Computed values

Compound	System	Method	Remark	Result
SiO2 on the polar planes of GaN	O atom (bonded to 3 Si at 1.76 to 1.79 Å; 2.4 Å from the defect's centre; 1.3 Å into the amorphous SiO2 from the interface at the N face (000-1) of GaN) at an O vacancy (charge +2; 2.7 Å into the amorphous SiO2 from the interface at the N face (000-1) of GaN) in a stack	HSE06 ΔSCF	atoms' shifts narrowly missed their lab check; one small model of the interface	core-level O 1s binding-energy shift (relative to the mean line inside the amorphous SiO2 without the defect) 2.57 eV
gaseous Se(OH)(OtBu)	name: (tert-butoxo)(hydroxo)selenium	ωB97M-V//ωB97X-D3(BJ)	-	change in the cation's energy on relaxing from the neutral's geometry -0.45 eV